Computed values

The etch step (*O)3Si(OH) + H2O(g) + H2O(g) → (*O)2Si(OH)2 + *OH + H2O(g) (H2O breaking the Si-O back bond, with a second H2O as the proton's relay) on hydroxylated α-cristobalite SiO2(101) surface with a single-silanol density of 4.9 OH/nm² (1.63 nm² cell) was studied in rev-vdW-DF2//r2SCAN+rVV10 (remark: r2SCAN+rVV10 missed its lab check on barriers; a higher saddle may lie on the way), where its activation energy from the adsorbed state equals 1.68 eV, its saddle-point energy relative to the separated reactants equals 0.26 eV and its backward barrier from the adsorbed product state equals 0.19 eV.
The metal with the most spin at an O vacancy (charge +1) in amorphous InGaZnO4 with a low mass density of 5.53 g cm⁻³ was studied in LAK on r2SCAN geometries (remark: not checked against measurements; a learned potential made the glass; the isotropic part lacks core polarization; such forms are almost never the stable ones; some sites may ionize in a larger cell), where its isotropic ¹¹⁵In hyperfine coupling (mean over 13 sites where that is In) equals 2957 MHz, its minimum isotropic ¹¹⁵In hyperfine coupling constant among 13 sites where that atom is In equals 1492 MHz, its highest ¹¹⁵In Fermi contact hyperfine coupling over 13 sites where the metal in question is In equals 5472 MHz, its scatter (1σ) of the isotropic ¹¹⁵In hyperfine coupling (over 13 sites where that is In) equals 1446 MHz, its isotropic ¹¹⁵In hyperfine coupling (mean over the 8 sites where it's bonded to 4 O) equals 3103 MHz and its isotropic ¹¹⁵In hyperfine coupling (mean over the 4 sites where it's bonded to 5 O) equals 2047 MHz.